Computed values

formula; symmetry; functional; calculated band gap [eV]
SrPbMnBr6; P-31c; hybrid DFT (HSE06); 4.1
tetragonal Hg3BaSb; I4mm; r2SCAN+rVV10; 0.0
monoclinic RuNiS4; P21/c; hybrid DFT (HSE06); 1.6
monoclinic Pa2CeLiSe4; P2/m; hybrid DFT (HSE06); 0.0
orthorhombic Ni6CrTa; Pmm2; DFT (r2SCAN); 0.0
rhombohedral AlLiKRbF6; R-3m; hybrid DFT (HSE06); 9.8
monoclinic AgSbTeSe; Cm; hybrid DFT (HSE06); 0.1
tetragonal Al12Zn3Pd; P4/mmm; DFT (r2SCAN); 0.0